r²SCAN+U+rVV10 predicts that CrMn2SbS6 (Cm, No. 8) has a largest local moment of 4.12 μB, a magnetization of 0.64 T, an absolute spin polarisation at the Fermi level of 78 % and an energy of the lowest non-ferromagnetic order relative to the ferromagnetic state of 27 meV per magnetic atom.
r2SCAN gives the zinc ruthenium oxide ZnRu2O5 (Cmcm, No. 63) a largest local moment of 1.05 μB, a magnetization of 0.00 T and an energy of the lowest non-ferromagnetic order relative to the ferromagnetic state of -3 meV per magnetic atom.